[r²SCAN-D4/SMD//B3LYP-D4 with no outer waters] aqueous conversion of [Hg(C3H4N2)2(H2O)2]²⁺ (distorted seesaw, singlet, ligand bound by 2 ring N, protonated at ring N ×2) to [Hg(C3H4N2)2]²⁺ (linear, singlet, ligand bound by 2 ring N, protonated at ring N ×2), balanced by liquid water; ligand, in any protonation state: pyrazole (remark: not checked against measurements): standard ΔG at 25 °C = 14.1 kJ mol⁻¹
[r²SCAN-D4/SMD//B3LYP-D4 with no outer waters] aqueous conversion of [Bi(C2H7O7P2)(H2O)7]²⁺ (dodecahedral, singlet, ligand bound by 1 phosphoryl O, protonated at alcohol O and phosphoryl O ×3) to [Bi(C2H7O7P2)(H2O)6]²⁺ (square antiprismatic, singlet, ligand bound by 2 phosphoryl O, protonated at alcohol O and phosphoryl O ×3), balanced by liquid water; ligand, in any protonation state: 1-hydroxyethane-1,1-diphosphonate (remark: not checked against measurements): standard ΔG at 25 °C = -5.2 kJ mol⁻¹
[r²SCAN-D4/SMD//B3LYP-D4 with no outer waters] aqueous conversion of [Cu(C2H2N3)(C2H3N3)(H2O)3]⁺ (square pyramidal, doublet, ligand bound by 2 ring N, protonated at ring N) to [Cu(C2H3N3)2(OH)(H2O)]⁺ (square planar, doublet, ligand bound by 2 ring N, protonated at ring N ×2), balanced by liquid water; ligand, in any protonation state: 1,2,4-triazole (remark: not checked against measurements): standard ΔG at 25 °C = 19.0 kJ mol⁻¹
[LC-ωPBE-D3(BJ)/SMD//B3LYP-D4 with no outer waters] aqueous conversion of [Hg(C3H4N2)2(H2O)2]²⁺ (roughly seesaw, singlet, ligand bound by 2 ring N, protonated at ring N ×2) to [Hg(C3H4N2)2(H2O)]²⁺ (T-shaped, singlet, ligand bound by 2 ring N, protonated at ring N ×2), balanced by liquid water; ligand, in any protonation state: imidazole (remark: not checked against measurements): standard ΔG at 25 °C = -7.5 kJ mol⁻¹
[LC-ωPBE-D3(BJ)/SMD//B3LYP-D4 with no outer waters] aqueous conversion of [Ni(HO2)(H2O2)(O2)(H2O)3] (octahedral, quartet, ligand bound by 2 O and 1 OH, protonated at O ×2 and coordinated O) to [Ni(HO2)(H2O2)(O2)(H2O)2] (square pyramidal, doublet, ligand bound by 2 O and 1 OH, protonated at O ×2 and coordinated O), balanced by liquid water; ligand, in any protonation state: peroxide (remark: not checked against measurements; a ligand is largely a radical, so the oxidation state is only formal): standard ΔG at 25 °C = 23.5 kJ mol⁻¹
[r²SCAN-D4/SMD//B3LYP-D4 with no outer waters] aqueous conversion of [Cu(NO3)3]²⁻ (distorted trigonal planar, singlet, ligand bound by 3 O) to [Cu(NO3)3(H2O)]²⁻ (tetrahedral, singlet, ligand bound by 3 O), balanced by liquid water; ligand, in any protonation state: nitrate (remark: not checked against measurements): standard ΔG at 25 °C = 4.6 kJ mol⁻¹
[r²SCAN-D4/SMD//B3LYP-D4 with no outer waters] aqueous conversion of [Ti(C5H7O2)2(H2O)2]²⁺ (octahedral, singlet, ligand bound by 4 carbonyl O) to [Ti(C5H7O2)(C5H8O2)(OH)(H2O)]²⁺ (octahedral, singlet, ligand bound by 4 carbonyl O, protonated at C), balanced by liquid water; ligand, in any protonation state: acetylacetonate (remark: not checked against measurements): standard ΔG at 25 °C = 8.8 kJ mol⁻¹
[r²SCAN-D4/SMD//B3LYP-D4 with no outer waters] aqueous conversion of [CuI2(H2O)]⁻ (distorted trigonal planar, singlet) to [CuI2]⁻ (linear, singlet), reaction balanced with liquid water (remark: not checked against measurements): standard ΔG at 25 °C = -8.0 kJ mol⁻¹
[ωB97M-V/SMD//B3LYP-D4 with 12 explicit outer waters and a learned potential's vibrations] aqueous conversion of [Ti(NO3)(H2O)5]²⁺ (pentagonal bipyramidal, doublet, ligand bound by 2 O) to [Ti(NO3)(H2O)7]²⁺ (square antiprismatic, doublet, ligand bound by 1 O), balanced by liquid water; ligand, in any protonation state: nitrate (remark: not checked against measurements; unsure by about 10 kJ/mol): standard ΔG at 25 °C = 33.0 kJ mol⁻¹
[r²SCAN-D4/SMD//B3LYP-D4 with no outer waters] aqueous conversion of [WO2(C2H3O2)(OH)(H2O)2] (distorted octahedral, singlet, ligand bound by 1 carboxyl O) to [WO2(C2H4O2)(OH)2(H2O)] (octahedral, singlet, ligand bound by 1 carboxyl O, protonated at carboxyl O), balanced by liquid water; ligand, in any protonation state: acetate (remark: not checked against measurements): standard ΔG at 25 °C = -7.2 kJ mol⁻¹
[LC-ωPBE-D3(BJ)/SMD//B3LYP-D4 with no outer waters] aqueous conversion of [Co(C3H2O4)2(H2O)2]⁻ (octahedral, singlet, ligand bound by 4 carboxyl O) to [Co(C3H2O4)2(H2O)2]⁻ (octahedral, quintet, ligand bound by 4 carboxyl O), ligand, in any protonation state: malonate (remark: not checked against measurements): standard ΔG at 25 °C = 53.3 kJ mol⁻¹
[ωB97M-V/SMD//B3LYP-D4 with no outer waters] aqueous conversion of [WO(C4H4O6)(OH)(H2O)] (distorted square pyramidal, doublet, ligand bound by 1 alcohol O and 1 carboxyl O, protonated at alcohol O and carboxyl O) to [W(C4H4O6)(OH)3(H2O)] (octahedral, doublet, ligand bound by 1 alcohol O and 1 carboxyl O, protonated at alcohol O and carboxyl O), balanced by liquid water; ligand, in any protonation state: L-tartrate (remark: not checked against measurements): standard ΔG at 25 °C = 18.6 kJ mol⁻¹
[PBE0-D3(BJ)/SMD//B3LYP-D4 with no outer waters] aqueous conversion of [Ba(C4H4O6)(H2O)6] (distorted tricapped trigonal prismatic, singlet, ligand bound by 2 alcohol OH and 1 carboxyl O, protonated at coordinated alcohol O ×2) to [Ba(C4H4O6)(H2O)5] (dodecahedral, singlet, ligand bound by 2 alcohol OH and 1 carboxyl O, protonated at coordinated alcohol O ×2), balanced by liquid water; ligand, in any protonation state: L-tartrate (remark: not checked against measurements): standard ΔG at 25 °C = -3.9 kJ mol⁻¹
[ωB97M-V/SMD//B3LYP-D4 with no outer waters] aqueous conversion of [Fe(C6H5O2)(H2O)4]⁺ (octahedral, quintet, ligand bound by 1 phenolic O and 1 phenolic OH, protonated at coordinated phenolic O) to [Fe(C6H5O2)(H2O)5]⁺ (octahedral, quintet, ligand bound by 1 phenolic O, protonated at phenolic O), balanced by liquid water; ligand, in any protonation state: catecholate (remark: not checked against measurements): standard ΔG at 25 °C = 7.6 kJ mol⁻¹
[LC-ωPBE-D3(BJ)/SMD//B3LYP-D4 with no outer waters] aqueous conversion of [Sn(C2H3O2)2(OH)2(H2O)2] (octahedral, singlet, ligand bound by 2 carboxyl O) to [Sn(C2H3O2)2(OH)2(H2O)] (octahedral, singlet, ligand bound by 3 carboxyl O), balanced by liquid water; ligand, in any protonation state: acetate (remark: not checked against measurements): standard ΔG at 25 °C = -4.6 kJ mol⁻¹
[ωB97M-V/SMD//B3LYP-D4 with no outer waters] aqueous conversion of [Ru(C6H5O7)(H2O)3]⁻ (octahedral, singlet, ligand bound by 1 alcohol OH and 2 carboxyl O, protonated at coordinated alcohol O) to [Ru(C6H5O7)(H2O)4]⁻ (octahedral, singlet, ligand bound by 1 alcohol OH and 1 carboxyl O, protonated at coordinated alcohol O), balanced by liquid water; ligand, in any protonation state: citrate (remark: not checked against measurements): standard ΔG at 25 °C = 35.8 kJ mol⁻¹